Crystal & Symmetry & Case & Theory & Remark & Result & expt. \\
\hline
triclinic Al$_{6}$WO$_{12}$ (aluminum tungsten oxide) & P-1 & temperature: 300 & Boltzmann equation in r2SCAN & - & r2SCAN BTE lattice thermal conductivity at 300 K, averaged over x, y and z 8.92 W/m-K; lowest directional κ$_{L}$ at 300 K (r2SCAN) 5.70 W/m-K; anisotropy factor κ$_{lat}$(max)/κ$_{lat}$(min) at T = 300 K from the BTE with the r2SCAN meta-GGA 2.20; ⟨Γ/ω⟩ (phonon BTE, r2SCAN, 300 K) 1.35 %; relative coherence contribution to the lattice thermal conductivity at 300 K (BTE, r2SCAN) 9.85 % & - \\
cubic NaCu$_{3}$TiSe$_{4}$ (sodium copper titanium selenide) & P-43m & temperature: 300 & Boltzmann equation in r2SCAN & - & r2SCAN BTE lattice thermal conductivity at 300 K, averaged over x, y and z 1.60 W/m-K; lattice thermal conductivity along the least conductive direction at 300 K (BTE, r2SCAN) 1.60 W/m-K; anisotropy factor κ$_{lat}$(max)/κ$_{lat}$(min) at T = 300 K from the BTE with the r2SCAN meta-GGA 1.00; ⟨Γ/ω⟩ (phonon BTE, r2SCAN, 300 K) 3.82 %; relative coherence contribution to the lattice thermal conductivity at 300 K (BTE, r2SCAN) 9.01 % & - \\
ReRhSi3 & Pbcn & temperature: 300 & Boltzmann equation in r2SCAN & - & r2SCAN BTE lattice thermal conductivity at 300 K, averaged over x, y and z 6.20 W/m-K; lattice thermal conductivity along the least conductive direction at 300 K (BTE, r2SCAN) 5.54 W/m-K; anisotropy factor κ$_{lat}$(max)/κ$_{lat}$(min) at T = 300 K from the BTE with the r2SCAN meta-GGA 1.27; ⟨Γ/ω⟩ (phonon BTE, r2SCAN, 300 K) 1.40 %; relative coherence contribution to the lattice thermal conductivity at 300 K (BTE, r2SCAN) 7.00 % & - \\
As2Te2Se & P21/c & temperature: 300 & Boltzmann equation in r2SCAN+rVV10 & - & r2SCAN BTE lattice thermal conductivity at 300 K, averaged over x, y and z 1.66 W/m-K; lattice thermal conductivity along the least conductive direction at 300 K (BTE, r2SCAN) 0.74 W/m-K; anisotropy factor κ$_{lat}$(max)/κ$_{lat}$(min) at T = 300 K from the BTE with the r2SCAN meta-GGA 3.44; ⟨Γ/ω⟩ (phonon BTE, r2SCAN, 300 K) 1.21 %; relative coherence contribution to the lattice thermal conductivity at 300 K (BTE, r2SCAN) 3.82 % & - \\
monoclinic Ca$_{2}$Ge$_{3}$O$_{8}$ & C2/m & temperature: 300 & Boltzmann equation in r2SCAN & - & r2SCAN BTE lattice thermal conductivity at 300 K, averaged over x, y and z 7.58 W/m-K; lowest directional κ$_{L}$ at 300 K (r2SCAN) 5.96 W/m-K; κ$_{ph}$ anisotropy (most conductive over least conductive direction) at T = 300 K in r2SCAN 1.7; mean relative phonon linewidth at 300 K (r2SCAN) 2.5 %; relative coherence contribution to the lattice thermal conductivity at 300 K (BTE, r2SCAN) 6.00 % & - \\
monoclinic AgAs$_{5}$Ga$_{2}$Si$_{2}$ & C2 & temperature: 300, grain: 50 & Boltzmann equation in r2SCAN & - & r2SCAN BTE lattice thermal conductivity at 300 K, averaged over x, y and z 8.31 W/m-K; lattice thermal conductivity along the least conductive direction at 300 K (BTE, r2SCAN) 8.23 W/m-K; anisotropy factor κ$_{lat}$(max)/κ$_{lat}$(min) at T = 300 K from the BTE with the r2SCAN meta-GGA 1.02; ⟨Γ/ω⟩ (phonon BTE, r2SCAN, 300 K) 0.77 %; relative coherence contribution to the lattice thermal conductivity at 300 K (BTE, r2SCAN) 0.99 %; isotropically averaged lattice contribution to the thermal conductivity for a crystallite size of 50 nm at 300 K (DFT, r2SCAN) 2.5 W/m-K & - \\
cubic Ba$_{6}$ThO$_{8}$ (barium thorium oxide) & Fm-3m & temperature: 300 & Boltzmann equation in r2SCAN & - & r2SCAN BTE lattice thermal conductivity at 300 K, averaged over x, y and z 1.61 W/m-K; lattice thermal conductivity along the least conductive direction at 300 K (BTE, r2SCAN) 1.61 W/m-K; anisotropy factor κ$_{lat}$(max)/κ$_{lat}$(min) at T = 300 K from the BTE with the r2SCAN meta-GGA 1.00; mean relative phonon linewidth at 300 K (r2SCAN) 7.9 %; wave-like tunneling fraction of the lattice thermal conductivity at 300 K calculated with r2SCAN 24 % & - \\
orthorhombic Be$_{2}$SiO$_{4}$ (beryllium silicate) & Pmn2$_{1}$ & temperature: 300 & Boltzmann equation in r2SCAN & - & r2SCAN BTE lattice thermal conductivity at 300 K, averaged over x, y and z 70.45 W/m-K; lattice thermal conductivity along the least conductive direction at 300 K (BTE, r2SCAN) 56.69 W/m-K; anisotropy factor κ$_{lat}$(max)/κ$_{lat}$(min) at T = 300 K from the BTE with the r2SCAN meta-GGA 1.52; ⟨Γ/ω⟩ (phonon BTE, r2SCAN, 300 K) 0.40 %; relative coherence contribution to the lattice thermal conductivity at 300 K (BTE, r2SCAN) 0.43 % & - \\
monoclinic Ba$_{3}$Sr$_{2}$Co$_{2}$N$_{4}$ (barium strontium cobalt nitride) & P2$_{1}$/c & temperature: 300 & Boltzmann equation in r2SCAN & without scattering by spins & r2SCAN BTE lattice thermal conductivity at 300 K, averaged over x, y and z 0.81 W/m-K; lattice thermal conductivity along the least conductive direction at 300 K (BTE, r2SCAN) 0.71 W/m-K; anisotropy factor κ$_{lat}$(max)/κ$_{lat}$(min) at T = 300 K from the BTE with the r2SCAN meta-GGA 1.33 & - \\
trigonal CdZnO$_{2}$ (cadmium zinc oxide) & P3m1 & - & Boltzmann equation in r2SCAN & - & r2SCAN BTE lattice thermal conductivity at 300 K, averaged over x, y and z 12.22 W/m-K; lattice thermal conductivity along the least conductive direction at 300 K (BTE, r2SCAN) 9.92 W/m-K; anisotropy factor κ$_{lat}$(max)/κ$_{lat}$(min) at T = 300 K from the BTE with the r2SCAN meta-GGA 1.35; ⟨Γ/ω⟩ (phonon BTE, r2SCAN, 300 K) 1.64 %; relative coherence contribution to the lattice thermal conductivity at 300 K (BTE, r2SCAN) 0.74 % & - \\
schiavinatoite (BNbO$_{4}$) & - & temperature: 300 & Boltzmann equation in r2SCAN & - & r2SCAN BTE lattice thermal conductivity at 300 K, averaged over x, y and z 38.40 W/m-K; lowest directional κ$_{L}$ at 300 K (r2SCAN) 34.5 W/m-K; anisotropy factor κ$_{lat}$(max)/κ$_{lat}$(min) at T = 300 K from the BTE with the r2SCAN meta-GGA 1.34; ⟨Γ/ω⟩ (phonon BTE, r2SCAN, 300 K) 0.65 %; relative coherence contribution to the lattice thermal conductivity at 300 K (BTE, r2SCAN) 1.22 % & - \\
Cu3TiTa3O11 & C2 & temperature: 300 & Boltzmann equation in r2SCAN & - & r2SCAN BTE lattice thermal conductivity at 300 K, averaged over x, y and z 1.79 W/m-K; ⟨Γ/ω⟩ (phonon BTE, r2SCAN, 300 K) 3.84 %; relative coherence contribution to the lattice thermal conductivity at 300 K (BTE, r2SCAN) 43.21 % & - \\
GeSiO4 & Cmmm & temperature: 300 & Boltzmann equation in r2SCAN+rVV10 & - & r2SCAN BTE lattice thermal conductivity at 300 K, averaged over x, y and z 55.25 W/m-K; lattice thermal conductivity along the least conductive direction at 300 K (dispersion-corrected r2SCAN) 42.9 W/m-K; anisotropy factor κ$_{lat}$(max)/κ$_{lat}$(min) at T = 300 K from the BTE with the r2SCAN meta-GGA 1.68; ⟨Γ/ω⟩ (phonon BTE, r2SCAN, 300 K) 0.70 %; relative coherence contribution to the lattice thermal conductivity at 300 K (BTE, r2SCAN) 1.00 % & - \\
orthorhombic MgZn$_{2}$O$_{3}$ (magnesium zinc oxide) & Imm2 & temperature: 300 & Boltzmann equation in r2SCAN & - & r2SCAN BTE lattice thermal conductivity at 300 K, averaged over x, y and z 34.11 W/m-K; lowest directional κ$_{L}$ at 300 K (r2SCAN) 30.2 W/m-K; anisotropy factor κ$_{lat}$(max)/κ$_{lat}$(min) at T = 300 K from the BTE with the r2SCAN meta-GGA 1.29; ⟨Γ/ω⟩ (phonon BTE, r2SCAN, 300 K) 0.96 %; relative coherence contribution to the lattice thermal conductivity at 300 K (BTE, r2SCAN) 0.85 % & - \\
chalcopyrite BCuSe$_{2}$ & - & temperature: 300 & Boltzmann equation in r2SCAN & - & r2SCAN BTE lattice thermal conductivity at 300 K, averaged over x, y and z 7.24 W/m-K; lattice thermal conductivity along the least conductive direction at 300 K (BTE, r2SCAN) 6.90 W/m-K; anisotropy factor κ$_{lat}$(max)/κ$_{lat}$(min) at T = 300 K from the BTE with the r2SCAN meta-GGA 1.15; ⟨Γ/ω⟩ (phonon BTE, r2SCAN, 300 K) 1.38 %; relative coherence contribution to the lattice thermal conductivity at 300 K (BTE, r2SCAN) 2.65 % & - \\
cubic Ga$_{12}$P$_{6}$Rb$_{4}$Sb$_{4}$Zn & I-43m & temperature: 300 & Boltzmann equation in r2SCAN & - & r2SCAN BTE lattice thermal conductivity at 300 K, averaged over x, y and z 2.33 W/m-K; lattice thermal conductivity along the least conductive direction at 300 K (BTE, r2SCAN) 2.33 W/m-K; anisotropy factor κ$_{lat}$(max)/κ$_{lat}$(min) at T = 300 K from the BTE with the r2SCAN meta-GGA 1.00; ⟨Γ/ω⟩ (phonon BTE, r2SCAN, 300 K) 1.54 %; relative coherence contribution to the lattice thermal conductivity at 300 K (BTE, r2SCAN) 10.21 % & - \\
CuCdAuSiTe4 & I-4 & temperature: 300 & Boltzmann equation in r2SCAN+rVV10 & - & r2SCAN BTE lattice thermal conductivity at 300 K, averaged over x, y and z 0.48 W/m-K; lattice thermal conductivity along the least conductive direction at 300 K (BTE, r2SCAN) 0.36 W/m-K; anisotropy factor κ$_{lat}$(max)/κ$_{lat}$(min) at T = 300 K from the BTE with the r2SCAN meta-GGA 1.49; ⟨Γ/ω⟩ (phonon BTE, r2SCAN, 300 K) 6.07 %; relative coherence contribution to the lattice thermal conductivity at 300 K (BTE, r2SCAN) 21.18 % & - \\
monoclinic Cs$_{3}$AlO$_{3}$ (cesium aluminum oxide) & P2$_{1}$/c & temperature: 300 & Boltzmann equation in r2SCAN & - & r2SCAN BTE lattice thermal conductivity at 300 K, averaged over x, y and z 0.51 W/m-K; lattice thermal conductivity along the least conductive direction at 300 K (BTE, r2SCAN) 0.41 W/m-K; anisotropy factor κ$_{lat}$(max)/κ$_{lat}$(min) at T = 300 K from the BTE with the r2SCAN meta-GGA 1.57; mean relative phonon linewidth at 300 K (r2SCAN) 5.9 %; wave-like tunneling fraction of the lattice thermal conductivity at 300 K calculated with r2SCAN 41 % & - \\
monoclinic TlCuHfS$_{3}$ (thallium copper hafnium sulfide) & P2$_{1}$/m & temperature: 300 & Boltzmann equation in r2SCAN & - & r2SCAN BTE lattice thermal conductivity at 300 K, averaged over x, y and z 1.15 W/m-K; lattice thermal conductivity along the least conductive direction at 300 K (BTE, r2SCAN) 0.54 W/m-K; anisotropy factor κ$_{lat}$(max)/κ$_{lat}$(min) at T = 300 K from the BTE with the r2SCAN meta-GGA 3.48; ⟨Γ/ω⟩ (phonon BTE, r2SCAN, 300 K) 4.80 %; relative coherence contribution to the lattice thermal conductivity at 300 K (BTE, r2SCAN) 13.00 % & - \\
rhombohedral BiScSe$_{3}$ (bismuth scandium selenide) & R3m & temperature: 300 & Boltzmann equation in r2SCAN+rVV10 & - & r2SCAN BTE lattice thermal conductivity at 300 K, averaged over x, y and z 3.17 W/m-K; lattice thermal conductivity along the least conductive direction at 300 K (dispersion-corrected r2SCAN) 1.23 W/m-K; anisotropy factor κ$_{lat}$(max)/κ$_{lat}$(min) at T = 300 K from the BTE with the r2SCAN meta-GGA 3.37; average frequency-normalised phonon broadening at 300 K from r2SCAN including dispersion interactions 2.2 %; relative coherence contribution to the lattice thermal conductivity at 300 K (BTE, r2SCAN) 2.54 % & - \\
BeP2N4 & R-3 & temperature: 300, grain: 20 & Boltzmann equation in r2SCAN & - & r2SCAN BTE lattice thermal conductivity at 300 K, averaged over x, y and z 93.01 W/m-K; lattice thermal conductivity along the least conductive direction at 300 K (BTE, r2SCAN) 78.21 W/m-K; anisotropy factor κ$_{lat}$(max)/κ$_{lat}$(min) at T = 300 K from the BTE with the r2SCAN meta-GGA 1.57; ⟨Γ/ω⟩ (phonon BTE, r2SCAN, 300 K) 0.22 %; relative coherence contribution to the lattice thermal conductivity at 300 K (BTE, r2SCAN) 0.83 %; isotropically averaged lattice contribution to the thermal conductivity for a crystallite size of 20 nm at 300 K (DFT, r2SCAN) 10.7 W/m-K & - \\
CsRbAgIn3Te6 & C2/c & temperature: 300 & Boltzmann equation in r2SCAN & - & r2SCAN BTE lattice thermal conductivity at 300 K, averaged over x, y and z 0.23 W/m-K; lattice thermal conductivity along the least conductive direction at 300 K (BTE, r2SCAN) 0.18 W/m-K; anisotropy factor κ$_{lat}$(max)/κ$_{lat}$(min) at T = 300 K from the BTE with the r2SCAN meta-GGA 1.47; mean relative phonon linewidth at 300 K (r2SCAN) 7.1 %; wave-like tunneling fraction of the lattice thermal conductivity at 300 K calculated with r2SCAN 58 % & - \\
tetragonal AgAuSiTe$_{4}$Zn & I-4 & temperature: 300 & Boltzmann equation in r2SCAN+rVV10 & - & r2SCAN BTE lattice thermal conductivity at 300 K, averaged over x, y and z 0.42 W/m-K; lattice thermal conductivity along the least conductive direction at 300 K (BTE, r2SCAN) 0.35 W/m-K; anisotropy factor κ$_{lat}$(max)/κ$_{lat}$(min) at T = 300 K from the BTE with the r2SCAN meta-GGA 1.28; ⟨Γ/ω⟩ (phonon BTE, r2SCAN, 300 K) 7.28 %; relative coherence contribution to the lattice thermal conductivity at 300 K (BTE, r2SCAN) 27.78 % & - \\
B1 quicklime & - & temperature: 300, grain: 20 & Boltzmann equation in r2SCAN & - & r2SCAN BTE lattice thermal conductivity at 300 K, averaged over x, y and z 28.21 W/m-K; lattice thermal conductivity along the least conductive direction at 300 K (BTE, r2SCAN) 28.21 W/m-K; anisotropy factor κ$_{lat}$(max)/κ$_{lat}$(min) at T = 300 K from the BTE with the r2SCAN meta-GGA 1.00; ⟨Γ/ω⟩ (phonon BTE, r2SCAN, 300 K) 1.51 %; relative coherence contribution to the lattice thermal conductivity at 300 K (BTE, r2SCAN) 0.53 %; isotropically averaged lattice contribution to the thermal conductivity for a crystallite size of 20 nm at 300 K (DFT, r2SCAN) 10.2 W/m-K & thermal conductivity 14 W/(m K) (ceramic, pore-free) \\
hexagonal Hg$_{3}$Zn$_{4}$Se$_{7}$ (mercury zinc selenide) & P6$_{3}$ & temperature: 300 & Boltzmann equation in r2SCAN & - & r2SCAN BTE lattice thermal conductivity at 300 K, averaged over x, y and z 0.80 W/m-K; lattice thermal conductivity along the least conductive direction at 300 K (BTE, r2SCAN) 0.69 W/m-K; anisotropy factor κ$_{lat}$(max)/κ$_{lat}$(min) at T = 300 K from the BTE with the r2SCAN meta-GGA 1.48; ⟨Γ/ω⟩ (phonon BTE, r2SCAN, 300 K) 4.11 %; relative coherence contribution to the lattice thermal conductivity at 300 K (BTE, r2SCAN) 21.11 % & - \\
orthorhombic KNaGa$_{2}$Sb$_{8}$ (potassium sodium gallium antimonide) & Pmn2$_{1}$ & temperature: 300 & Boltzmann equation in r2SCAN+rVV10 & - & r2SCAN BTE lattice thermal conductivity at 300 K, averaged over x, y and z 0.79 W/m-K; lattice thermal conductivity along the least conductive direction at 300 K (BTE, r2SCAN) 0.37 W/m-K; anisotropy factor κ$_{lat}$(max)/κ$_{lat}$(min) at T = 300 K from the BTE with the r2SCAN meta-GGA 4.33; ⟨Γ/ω⟩ (phonon BTE, r2SCAN, 300 K) 3.26 %; relative coherence contribution to the lattice thermal conductivity at 300 K (BTE, r2SCAN) 13.62 % & - \\
tetragonal Ga$_{2}$GeN$_{4}$Zn & I-42m & temperature: 300, grain: 1 & Boltzmann equation in r2SCAN & - & r2SCAN BTE lattice thermal conductivity at 300 K, averaged over x, y and z 88.59 W/m-K; lattice thermal conductivity along the least conductive direction at 300 K (BTE, r2SCAN) 86.92 W/m-K; anisotropy factor κ$_{lat}$(max)/κ$_{lat}$(min) at T = 300 K from the BTE with the r2SCAN meta-GGA 1.06; ⟨Γ/ω⟩ (phonon BTE, r2SCAN, 300 K) 0.39 %; relative coherence contribution to the lattice thermal conductivity at 300 K (BTE, r2SCAN) 0.20 %; orientationally averaged lattice thermal conductivity κ$_{lat}$ for 1 nm grains at 300 K from the Boltzmann transport equation with r2SCAN 1.51 W/m-K & - \\
magnesium metagermanate ilmenite & - & temperature: 300, grain: 20 & Boltzmann equation in r2SCAN & - & r2SCAN BTE lattice thermal conductivity at 300 K, averaged over x, y and z 16.96 W/m-K; lattice thermal conductivity along the least conductive direction at 300 K (BTE, r2SCAN) 14.66 W/m-K; anisotropy factor κ$_{lat}$(max)/κ$_{lat}$(min) at T = 300 K from the BTE with the r2SCAN meta-GGA 1.23; ⟨Γ/ω⟩ (phonon BTE, r2SCAN, 300 K) 1.16 %; relative coherence contribution to the lattice thermal conductivity at 300 K (BTE, r2SCAN) 2.15 %; isotropically averaged lattice contribution to the thermal conductivity for a crystallite size of 20 nm at 300 K (DFT, r2SCAN) 5.7 W/m-K & - \\
MgAs2O6 & P-31m & temperature: 300 & Boltzmann equation in r2SCAN & - & r2SCAN BTE lattice thermal conductivity at 300 K, averaged over x, y and z 19.58 W/m-K; lattice thermal conductivity along the least conductive direction at 300 K (BTE, r2SCAN) 9.35 W/m-K; anisotropy factor κ$_{lat}$(max)/κ$_{lat}$(min) at T = 300 K from the BTE with the r2SCAN meta-GGA 2.64; ⟨Γ/ω⟩ (phonon BTE, r2SCAN, 300 K) 0.90 %; relative coherence contribution to the lattice thermal conductivity at 300 K (BTE, r2SCAN) 1.46 % & - \\
hexagonal AlLaO$_{6}$Te & P-6c2 & temperature: 300 & Boltzmann equation in r2SCAN & - & r2SCAN BTE lattice thermal conductivity at 300 K, averaged over x, y and z 11.59 W/m-K; lattice thermal conductivity along the least conductive direction at 300 K (BTE, r2SCAN) 11.33 W/m-K; anisotropy factor κ$_{lat}$(max)/κ$_{lat}$(min) at T = 300 K from the BTE with the r2SCAN meta-GGA 1.03; ⟨Γ/ω⟩ (phonon BTE, r2SCAN, 300 K) 0.91 %; relative coherence contribution to the lattice thermal conductivity at 300 K (BTE, r2SCAN) 1.89 % & - \\
beta-Ga2O3 & C2/m & temperature: 300 & Boltzmann equation in r2SCAN & - & r2SCAN BTE lattice thermal conductivity at 300 K, averaged over x, y and z 17.77 W/m-K; lowest directional κ$_{L}$ at 300 K (r2SCAN) 13.3 W/m-K; κ$_{ph}$ anisotropy (most conductive over least conductive direction) at T = 300 K in r2SCAN 1.7; mean relative phonon linewidth at 300 K (r2SCAN) 1.3 %; relative coherence contribution to the lattice thermal conductivity at 300 K (BTE, r2SCAN) 2.00 % & thermal conductivity 21 W/(m K) (β) \\
HgCd2ZnSe4 & I-4 & temperature: 300 & Boltzmann equation in r2SCAN+rVV10 & - & r2SCAN BTE lattice thermal conductivity at 300 K, averaged over x, y and z 1.32 W/m-K; lattice thermal conductivity along the least conductive direction at 300 K (BTE, r2SCAN) 1.09 W/m-K; anisotropy factor κ$_{lat}$(max)/κ$_{lat}$(min) at T = 300 K from the BTE with the r2SCAN meta-GGA 1.32; average frequency-normalised phonon broadening at 300 K from r2SCAN including dispersion interactions 3.7 %; relative coherence contribution to the lattice thermal conductivity at 300 K (BTE, r2SCAN) 8.23 % & - \\